[HSE06+D3] ordered NaIn0.5Ga0.5Te2 (space group I-4): formation enthalpy = -0.65 eV atom⁻¹
[r2SCAN] Lu14RhHfW8O48 (space group P2): formation enthalpy = -3.15 eV atom⁻¹
[HSE06+D3] B5As4P (space group R3m): formation enthalpy = -0.21 eV atom⁻¹
[r2SCAN] barium indium oxide (Ba3InO) (space group Pm-3m): formation enthalpy = -1.40 eV atom⁻¹
[r2SCAN] cobalt tungsten nitride (Co2WN3) (space group Imm2): formation enthalpy = -0.14 eV atom⁻¹
[r2SCAN] Li5Cd2GaGe2O10 (space group P2_1): formation enthalpy = -1.98 eV atom⁻¹
[r2SCAN+rVV10] CsGe3P3 (space group C2/m): formation enthalpy = -0.25 eV atom⁻¹
[r2SCAN] yttrium cobalt silicide (YCoSi) (space group P4/nmm): formation enthalpy = -0.71 eV atom⁻¹
[r2SCAN+U] titanium iridium oxide (Ti11IrO24) (space group C2): formation enthalpy = -3.07 eV atom⁻¹
[r2SCAN] Sn2Ge5Si (space group C2/m): formation enthalpy = 0.05 eV atom⁻¹
[r2SCAN] silver tungsten oxide (Ag2WO4) (space group Pnnm): formation enthalpy = -1.41 eV atom⁻¹ [expt.: Ag2WO4 (phase not stated): formation enthalpy -221.2 kcal/mol (298 K)]
[HSE06+D3] Mg2AsCl (space group R-3m): formation enthalpy = -1.13 eV atom⁻¹